PBEsol ΔSCF on r²SCAN+rVV10 geometries gives the fluorinated (110) surface of rutile TiO<sub>2</sub> with 5.2 terminal and 5.2 bridging F atoms per nm² (remark: its lab check passed, but had no case like this; one of several forms of this termination; the surface is metastable, as it has a lower form; its calibration, in a metal, may not carry over) a vacuum-referenced Ti 2p3/2 XPS binding energy of the interior component at a depth of roughly 5 Å (calibrated to a single measured peak) of 464.52 eV.

RPBE on r²SCAN+rVV10 geometries predicts that one Pt atom on free-standing graphene with a hexavacancy (one ring removed) (remark: the same calculation in r2SCAN+rVV10 missed its lab check) has a binding energy at the most stable site, relative to the free atom (positive = bound) of 8.01 eV and an energy at the most stable site relative to an adatom on the pristine sheet of -6.92 eV.

DLPNO-CCSD(T)/CBS//B3LYP-D4 plus ωB97M-V/SMD solvation gives acid attack by H<sub>3</sub>O⁺ on the H-rich nitride or polysilazane model cluster SiH(NH<sub>2</sub>)<sub>2</sub>-NHSiH<sub>3</sub> in water with hydrolysis of the Si–N bond (3 extra explicit H2O, [etchant] = 1 M, associative pathway) (remark: this method missed its lab check) a ΔG<sub>RC</sub> relative to isolated reactants (T = 25 °C) of -12.4 kJ/mol, a ΔG<sub>TS1</sub> relative to the sum of the isolated reactants (Si–O bond making, T = 25 °C) of 1.6 kJ/mol, a G<sub>rel</sub> of the 1st intermediate (adduct, T = 25 °C, referenced to separated reactants) of -23.2 kJ/mol, a G(INT2, adduct) − G(separated reactants) at 25 °C of 8.2 kJ/mol, a ΔG(separated reactants → adduct IM3) at 25 °C of -71.3 kJ/mol and a relative Gibbs energy of TS4 (Si-O bond forming, 25 °C, separated reactants = 0) of -27.7 kJ/mol.

r²SCAN+rVV10 predicts that the initially clean wurtzite ZnO(10-10) surface after adsorption of 4.5 HCl molecules per nm² (1.34 nm² supercell) (remark: from a provisional projection) has a mean ICOHP of the intact O–Zn back bonds before modification, for surface O bonded to 1 H of the added atoms of -2.56 eV and an avg. ICOHP (O–Zn back bonds, intact), after modification, surface O bound to 1 added H of -1.66 eV.